Computed values

We ran r²SCAN on the (101) facet of SrGaP in Pnma, #62 and found that its work function φ is 3.20 eV. When UFeSi in Pnma, #62 is calculated with r²SCAN, the crystallographic density Dx is 10.77 g/cm³, the signed distance to the hull of all other phases (positive above) is -2 meV per atom, the cohesive energy Ec is 5.29 eV/atom and the DOS at EF is 0.74 per eV per atom. When a neutral Co vacancy in VCoPt2 in P4/mmm is calculated with r²SCAN, the vacancy-induced change in total magnetic moment is 1.44 μB. We ran HSE06 on Ag2BiCuO4 in P1, #1 and found that its theoretical Eg is 0.83 eV. We ran r²SCAN on YPd4P2 in P42/mnm, #136 and found that its magnetization M is 0.00 μB per atom. When orthorhombic BiSbSe3 in Pnma is calculated with G0W0@r2SCAN, the offset of the lowest direct bandgap above the fundamental bandgap in one-shot GW before excitonic corrections is 0.07 eV. When the (210) facet of Ti2Zn3 in P4/m, #83 is calculated with r²SCAN, the specific surface energy is 1.73 J/m². We ran r2SCAN+rVV10 on CdAlSbS in Pca21, #29 and found that its formation enthalpy is -0.55 eV/atom. We ran r2SCAN+D4 on Bi2SbTe2 in C2/m and found that its formation enthalpy is -0.15 eV/atom. When Pt2B in Pnnm, #58 is calculated with r²SCAN, the magnetization M is 0.00 μB per atom. We ran HSE06 on Na2Sm2Ti3O10 in I4/mmm, #139 (remark: 4f moments left out) and found that its magnetization M is 0.00 μB per atom. We ran HSE06 on La2CSe in R-3m, #166 and found that its V/N is 24.6 Å³/atom. We ran r²SCAN on ThCr2Si2-type PrCo2P2 and found that its crystallographic density Dx is 6.91 g/cm³, its signed distance to the hull of all other phases (positive above) is 1 meV per atom and its DOS at EF is 0.47 per eV per atom. We ran r²SCAN on the (130) facet of Ti3GaN in Cmcm, #63 (remark: on (130), next to Ti) and found that its dissociation barrier of adsorbed H2O (r2SCAN) is 0.35 eV, its r2SCAN energy of H2O fragments coadsorbed on neighboring sites is -2.56 eV and its r2SCAN transition-state energy for H2O dissociation is -0.595 eV. We ran r²SCAN on the (10-11) facet of V2GaN MAX phase and found that its specific surface energy is 1.79 J/m². We ran r²SCAN on the (110) facet of NiIr7 in Fm-3m, #225 and found that its work function φ is 5.03 eV. When Ba3AgSn3 in C2/m is calculated with r2SCAN+rVV10, the V/N is 35.5 Å³/atom. We ran r²SCAN on NiBe8Si7As12P4 in P1, #1 (remark: the magnetic order is undecided) and found that its magnetization M is 0.04 μB per atom. We ran r²SCAN on LaPd5 in P6/mmm and found that its G is 47 GPa and its E-modulus is 126 GPa. We ran r2SCAN+rVV10 on Ca3SnSe4 in Pm-3m, #221 and found that its formation enthalpy is -1.86 eV/atom. We ran r2SCAN+rVV10 on Ti2PSe2 in R-3m, #166 and found that its E_exf per unit area is 24.5 meV/Å². When the (001) facet of Ta7Nb8C16Bi in P-1, #2 is calculated with r²SCAN, the specific surface energy is 1.36 J/m². We ran r²SCAN on the (110) facet of W7Mo24Pt in Fm-3m, #225 and found that its specific surface energy is 3.05 J/m². When HfMoO4 in Cmmm, #65 is calculated with r2SCAN+rVV10, the crystallographic density Dx is 7.84 g/cm³, the signed distance to the hull of all other phases (positive above) is 137 meV per atom and the cohesive energy Ec is 6.89 eV/atom. When NdBiO4 in C2/c is calculated with HSE06 (remark: 4f levels left out), the theoretical direct band gap is 2.38 eV. We ran an estimate of Ce³⁺'s light (r2SCAN+U ΔSCF and a learned potential's force constants) on K2Lu(CO3)(PO4) in P21/m, #11 and found that its predicted Stokes shift ΔS of the Ce³⁺ activator is 0.14 eV and its estimated FWHM of each of the two Ce³⁺ emission bands at 300 K is 155 meV. We ran G0W0@r2SCAN on zinc germanate in Pnma, #62 and found that its theoretical Eg (G0W0) is 4.84 eV. In experiments on Zn2GeO4 (R-3), the band gap is 4.68 eV. When Sc2VAl3 in R-3m, #166 is calculated with r²SCAN, the V/N is 18.2 Å³/atom. When Sr2MgTeO6 in C2/m, #12 is calculated with r²SCAN, the formation enthalpy is -2.55 eV/atom. When La4Ir2Br in R-3m is calculated with r2SCAN+rVV10, the K0 is 37 GPa. We ran r2SCAN+rVV10 on NiZr2Te4 in P-3m1 and found that its V/N is 25.4 Å³/atom. We ran r²SCAN on Ra2Y2O5 in Pbam, #55 and found that its energy separation to the next conduction band at the CBM is 0.89 eV, its smallest energy separation to the next band among states near the valence band maximum is 0.00 eV, its smallest principal effective mass of holes is 3.24 m_e, its mh* along the heaviest direction is 19.95 m_e, its splitting between the spin-up and spin-down valence band maxima is 0.00 eV and its vertical energy spacing from the valence band edge to the next band below is 0.00 eV.